Computed values

SiH₂I₂* dissociation into SiH₂I* and I* on Si-terminated Mo₃Si(110) with 8.9 preadsorbed Cl atoms per nm², lateral cell area: 1.35 nm² by harmonic transition-state theory on rev-vdW-DF2 (remark: this method missed its lab check on clean surfaces' barriers; the layer rearranges into a higher form than its reference, and a lower one may exist) => log10 of the reverse rate coefficient in s⁻¹ per surface site at 300 °C, for unit coverages of the reacting species -0.1, log10 of the unblocked reaction probability per gas-surface encounter at 300 °C (no blocking by the layer) -27.3
bare α-Al₂O₃(0001) slab, band of the umbrella of CH3 bonded to Si (3 modes per cell) at the reacting site after the step SiMe3Cl → SiMe3* + Cl*, A_cell = 1.4 nm² by PBEsol (remark: not checked against measurements; other bonds also changed, which the equation doesn't show; the product may have lower forms; rough, from few k-points) => IR band intensity per simulation cell (sum over both field directions parallel to the surface) 73 km/mol
wurtzite Al₀.₆₇Sc₀.₃₃N(0001) capacitor with short-circuited Mo(110) electrodes, 8 cation planes thick, ordered alloy with zigzag chains of the rarer cation, bcc Mo strained to fit the film, abrupt single-domain model, with 1/3 H added for each outermost cation at its top interface, polarized toward the top interface, at the interface that the polarization points toward by r²SCAN+rVV10 (remark: not checked against measurements) => areal density of H(film)–Mo(electrode) contacts 10.9 per nm², minimum H(film)–Mo(electrode) interatomic distance d_min 1.87 Å, mean separation of film H and electrode Mo atoms in contact across the interface 1.95 Å, areal density of Al(film)–Mo(electrode) contacts 15.7 per nm², minimum Al(film)–Mo(electrode) interatomic distance d_min 2.82 Å, mean separation of film Al and electrode Mo atoms in contact across the interface 3.00 Å
the aqueous oxidation of the Si-H bond of SiH2(GeH3)-H (a cluster model of SiGe) by H2SO5, 3 further explicit waters, etchant at 1 mol/L, its parts already together, one-step oxidation by B3LYP-D4/C-PCM (remark: this method missed its lab check; B3LYP-D4 and ωB97M-V disagree, so the saddle may be misplaced) => Gibbs free energy increase at 25 °C between the two points that define the ωB97M-V barrier 102.1 kJ mol⁻¹